Task: estimate the r2SCAN result for an O atom (bonded to 2 Ga and 1 Zn; 2.16 Å from the defect) at interstitial H (charge +1; as a hydroxyl; nearest metals Ga at 2.4 Å, Ga at 2.5 Å, Ga at 2.5 Å, Ga at 2.6 Å and Zn at 2.8 Å) in low-density non-crystalline InGaZnO4 (mass density 5.24 g/cm³) (remark: not checked against measurements; a learned potential made the glass; without the cell's charged background, about 0.2 eV higher per unit of positive charge; with the core hole its sign may differ).
Answer: initial-state ΔBE(O 1s) vs. the O mean in the defect-free film -0.01 eV and O 1s binding energy shift in the initial-state approximation, relative to the same atom without the defect 0.26 eV

Task: estimate the r2SCAN result for an O atom (bonded to 3 In; 3.95 Å from the defect) at interstitial H (charge -1; as H on metal; nearest metals In at 1.8 Å, In at 2.0 Å, Ga at 2.8 Å, In at 3.1 Å and Zn at 3.2 Å) in In-Ga-Zn oxide (amorphous, 2:2:1 metal atomic ratio) (remark: not checked against measurements; a learned potential made the glass; usually not the lowest form at this charge; without the cell's charged background, about 0.2 eV higher per unit of positive charge; with the core hole its sign may differ).
Answer: initial-state ΔBE(O 1s) vs. the O mean in the defect-free film -0.42 eV and O 1s binding energy shift in the initial-state approximation, relative to the same atom without the defect -0.18 eV